- reaction Mo(C6H6)2* → Mo(C6H6)* + C6H6* on Si-terminated tetragonal MoSi2(112) precovered with 1.2 C6H6 per nm², A = 1.65 nm²: RPBE//rev-vdW-DF2 (remark: an adsorbed state may be short-lived; the path may rise further; only an estimate, as no saddle converged; the reactant is unbound in this method, so this means little) activation energy from the adsorbed reactant 0.16 eV
- reaction Hf(N(CH3)2)2(NH2)(Cp)* → Hf(N(CH3)2)(NH2)(Cp)* + N(CH3)2* on Hf/N-terminated HfN(100): optB88-vdW//rev-vdW-DF2 (remark: the same calculation in rev-vdW-DF2 missed its lab check) activation energy from the adsorbed reactant 0.55 eV
- *CHCHCHC → *CCHCHC + *H on the Al/Ru-terminated RuAl(110) facet: r2SCAN+rVV10//rev-vdW-DF2 (remark: the same calculation in rev-vdW-DF2 missed its lab check; the slab's lower magnetic state isn't used) activation energy from the adsorbed reactant 0.25 eV
- reaction H2* → 2 H* on Ni/Si-terminated NiSi(010) (axes b < a < c): rev-vdW-DF2 (remark: this method missed its lab check) activation energy from the adsorbed reactant 0.35 eV, E_TS − E(gas-phase reactant) 0.25 eV